First-principles data

Compound & System & Method & Remark & Result \\
\hline
gaseous FeI(CO)2 & name: dicarbonyliodoiron & CCSD(T)//ωB97X-D3(BJ) & not checked against measurements; probably a little low, as the bonds to iodine come out too short & vertical electron affinity 1.62 eV; anion vertical detachment energy 2.66 eV \\
gaseous TiI3 & name: titanium triiodide & B2GP-PLYP-D3(BJ)//ωB97X-D3(BJ) & not checked against measurements; probably a little low, as the bonds to iodine come out too short & vertical electron affinity 1.94 eV; anion vertical detachment energy 2.65 eV \\
gaseous IrI2 & name: iridium diiodide & r2SCAN-D4//ωB97X-D3(BJ) & not checked against measurements; probably a little low, as the bonds to iodine come out too short & vertical electron affinity 2.96 eV; anion vertical detachment energy 3.09 eV \\
gaseous NiBr(NH2) & name: amidobromonickel & CCSD(T)//ωB97X-D3(BJ) & not checked against measurements & vertical electron affinity 2.26 eV; adiabatic electron affinity 2.28 eV; anion vertical detachment energy 2.34 eV \\
gaseous HfCl2I & name: dichloroiodohafnium & PBE0-D3(BJ)//ωB97X-D3(BJ) & not checked against measurements; probably a little low, as the bonds to iodine come out too short & vertical electron affinity 1.19 eV; anion vertical detachment energy 1.32 eV \\
gaseous SnMeI3 & name: triiodo(methyl)tin & CCSD(T)//ωB97X-D3(BJ) & not checked against measurements; probably a little low, as the bonds to iodine come out too short & vertical electron affinity 0.88 eV; anion vertical detachment energy 2.77 eV \\
gaseous HfCl2(NH3) & name: amminedichlorohafnium & CCSD(T)//ωB97X-D3(BJ) & not checked against measurements; spin-contaminated & vertical electron affinity 0.65 eV \\
gaseous Mo(EtCp)(CO) & name: carbonyl(ethylcyclopentadienyl)molybdenum & r2SCAN-D4//ωB97X-D3(BJ) & not checked against measurements & vertical electron affinity 0.74 eV \\
gaseous MnCl(CO)2 & name: dicarbonylchloromanganese & ωB97M-V//ωB97X-D3(BJ) & not checked against measurements; spin-contaminated & vertical electron affinity 1.17 eV \\
gaseous CuF(OH) & name: fluoro(hydroxo)copper & r2SCAN-D4//ωB97X-D3(BJ) & not checked against measurements; the double hybrid and the other functionals disagree & vertical electron affinity 2.59 eV; adiabatic electron affinity 2.66 eV; anion vertical detachment energy 2.91 eV \\
gaseous LaI2(OH) & name: hydroxodiiodolanthanum & PBE0-D3(BJ)//ωB97X-D3(BJ) & not checked against measurements; probably a little low, as the bonds to iodine come out too short & vertical electron affinity 1.18 eV; anion vertical detachment energy 1.34 eV \\
gaseous Mo(CO) & name: carbonylmolybdenum & CCSD(T)//ωB97X-D3(BJ) & not checked against measurements; not a one-electron transition, so may not be a spectrum's first strong band & vertical electron affinity 1.01 eV \\
gaseous SnClI3 & name: chlorotriiodotin & CCSD(T)//ωB97X-D3(BJ) & not checked against measurements; probably a little low, as the bonds to iodine come out too short & vertical electron affinity 1.62 eV; anion vertical detachment energy 3.04 eV \\
gaseous RuI2 & name: ruthenium diiodide & ωB97M-V//ωB97X-D3(BJ) & not checked against measurements; probably a little low, as the bonds to iodine come out too short & vertical electron affinity 3.06 eV; anion vertical detachment energy 3.15 eV \\
gaseous ZrCl3I & name: trichloroiodozirconium & B2GP-PLYP-D3(BJ)//ωB97X-D3(BJ) & not checked against measurements; probably a little low, as the bonds to iodine come out too short & vertical electron affinity 1.14 eV; anion vertical detachment energy 2.07 eV \\
gaseous Os(OH)2 & name: dihydroxoosmium & PBE0-D3(BJ)//ωB97X-D3(BJ) & not checked against measurements; includes a large, rough spin-orbit shift; a ground state's spin is unsure & vertical electron affinity 0.92 eV; adiabatic electron affinity 1.44 eV \\
gaseous NiF3 & name: nickel trifluoride & CCSD(T)//ωB97X-D3(BJ) & not checked against measurements & vertical electron affinity 4.56 eV; adiabatic electron affinity 4.89 eV; anion vertical detachment energy 5.53 eV \\
gaseous Mo(CO)(NO) & name: carbonyl(nitrosyl)molybdenum & B2GP-PLYP-D3(BJ)//ωB97X-D3(BJ) & not checked against measurements; the double hybrid and the other functionals disagree; a ground state's spin is unsure; spin-contaminated & vertical electron affinity 1.92 eV; adiabatic electron affinity 1.95 eV \\
gaseous Ir(CO)(NO) & name: carbonyl(nitrosyl)iridium & r2SCAN-D4//ωB97X-D3(BJ) & not checked against measurements & vertical electron affinity 1.25 eV; anion vertical detachment energy 1.81 eV \\
gaseous VF3 & name: vanadium trifluoride & CCSD(T)//ωB97X-D3(BJ) & not checked against measurements & vertical electron affinity 1.31 eV; adiabatic electron affinity 1.73 eV; anion vertical detachment energy 2.37 eV \\
gaseous Fe(CO)2 & name: dicarbonyliron & CCSD(T)//ωB97X-D3(BJ) & not checked against measurements; spin-contaminated & vertical electron affinity 0.66 eV \\
gaseous Ni(CO)(PF3) & name: carbonyl(trifluorophosphine)nickel & B2GP-PLYP-D3(BJ)//ωB97X-D3(BJ) & not checked against measurements; the double hybrid and the other functionals disagree; spin-contaminated & vertical electron affinity -0.83 eV; adiabatic electron affinity -0.85 eV; anion vertical detachment energy -0.45 eV \\
gaseous IrF2Cl2 & name: dichlorodifluoroiridium & r2SCAN-D4//ωB97X-D3(BJ) & not checked against measurements & vertical electron affinity 3.86 eV; adiabatic electron affinity 4.04 eV; anion vertical detachment energy 4.19 eV \\
gaseous AsOI2 & name: diiodooxoarsenic & r2SCAN-D4//ωB97X-D3(BJ) & not checked against measurements; probably a little low, as the bonds to iodine come out too short & vertical electron affinity 3.37 eV; anion vertical detachment energy 4.04 eV \\
gaseous SnI3 & name: tin triiodide & PBE0-D3(BJ)//ωB97X-D3(BJ) & not checked against measurements; probably a little low, as the bonds to iodine come out too short & vertical electron affinity 3.07 eV; anion vertical detachment energy 3.92 eV \\
gaseous MoSF & name: fluorosulfidomolybdenum & B2GP-PLYP-D3(BJ)//ωB97X-D3(BJ) & not checked against measurements & vertical electron affinity 1.53 eV \\
gaseous CuI2 & name: copper diiodide & PBE0-D3(BJ)//ωB97X-D3(BJ) & not checked against measurements; the double hybrid and the other functionals disagree; probably a little low, as the bonds to iodine come out too short & vertical electron affinity 3.79 eV; anion vertical detachment energy 3.88 eV \\
gaseous GaCl2I & name: dichloroiodogallium & r2SCAN-D4//ωB97X-D3(BJ) & not checked against measurements; probably a little low, as the bonds to iodine come out too short & vertical electron affinity 0.73 eV; anion vertical detachment energy 3.17 eV \\
gaseous GeBrI3 & name: bromotriiodogermane & r2SCAN-D4//ωB97X-D3(BJ) & not checked against measurements; probably a little low, as the bonds to iodine come out too short & vertical electron affinity 1.83 eV; anion vertical detachment energy 3.10 eV \\
gaseous ZrClI & name: chloroiodozirconium & r2SCAN-D4//ωB97X-D3(BJ) & not checked against measurements; probably a little low, as the bonds to iodine come out too short & vertical electron affinity 1.30 eV \\
gaseous Mo(MeCp)(CO)2 & name: dicarbonyl(methylcyclopentadienyl)molybdenum & PBE0-D3(BJ)//ωB97X-D3(BJ) & not checked against measurements & vertical electron affinity 1.33 eV; adiabatic electron affinity 1.56 eV; anion vertical detachment energy 1.85 eV \\
gaseous HfI4 & name: hafnium tetraiodide & r2SCAN-D4//ωB97X-D3(BJ) & not checked against measurements; probably a little low, as the bonds to iodine come out too short & vertical electron affinity 1.19 eV; anion vertical detachment energy 1.89 eV \\